{"formula": "bond scission of adsorbed CHCO that gives CHC* and O* on molybdenum (111)", "xc": "harmonic transition-state theory on rev-vdW-DF2", "remark": "this method missed its lab check on barriers", "log10 k_fwd (s⁻¹) at 200 °C": 5.3, "log10 k_fwd (s⁻¹) at 300 °C": 6.7, "log10 k_fwd (s⁻¹) at 400 °C": 7.7, "log10 of the backward rate constant in site⁻¹ s⁻¹ at 300 °C and unit coverages": -3.3}
{"formula": "CH3* + O* → CH2* + OH* on Ru(10-11)", "xc": "harmonic transition-state theory on r2SCAN+rVV10//rev-vdW-DF2", "remark": "the same calculation in rev-vdW-DF2 missed its lab check on barriers", "log10(kf/s⁻¹) at 200 °C, per site at unit coverages": -1.1, "log10(kf/s⁻¹) at 300 °C, per site at unit coverages": 1.3, "log10(kf/s⁻¹) at 400 °C, per site at unit coverages": 3.1, "log10 of the backward rate constant in site⁻¹ s⁻¹ at 300 °C and unit coverages": 3.5}